Calculated properties

Formula; System; Theory; Shortest Mo–O bond length (central atom to ligand) [Å]; Maximum centre-to-ligand Mo–O distance [Å]; Minimum O-Mo-O angle [°]; max. bond angle O-Mo-O [°]
gaseous Mo(acac)3⁺; triplet, cation of: tris(acetylacetonato)molybdenum; ωB97X-D3(BJ); 1.966; 2.043; 85; 178